formula & system & functional & remark & VBM depth below the mean vacuum level of the two faces [eV] & electron affinity E$_{vac}$ − E$_C$ (avg. of both sides) [eV] & calculated energy band gap (counting any surface states) [eV] \\
\hline
free-standing (110) film of 5 cation layers cut from zinc blende (F-43m) AlN & pristine surface, indexed using lattice parameters 4.4, 4.4 and 4.4 Å & r2SCAN+rVV10 & not checked against measurements; the k-mesh can miss a band edge & 5.66 & 2.87 & 2.79 \\